{"formula": "ReO3-type WO₃", "case": "on the lattice of ReO3", "xc": "PET-MAD-S 1.6 (machine-learned potential)", "longitudinal sound speed in the polycrystalline material [km/s]": 7.774, "aggregate shear-wave velocity V_S [km/s]": 4.168, "Debye temperature derived from elastic moduli [K]": 587.2, "experiment": "unstrained WO3 (phase not stated): Debye temperature 380 K (1 to 55 K, calorimetric, heat capacity)"}
{"formula": "antifluorite Mg2Ge", "sg": "Fm-3m", "xc": "PET-MAD-S 1.6+D3(BJ) (machine-learned potential)", "longitudinal sound speed in the polycrystalline material [km/s]": 6.178, "aggregate shear-wave velocity V_S [km/s]": 3.882, "Debye temperature derived from elastic moduli [K]": 460.5, "experiment": "Debye temperature 492 K (single crystal, from elastic constants)"}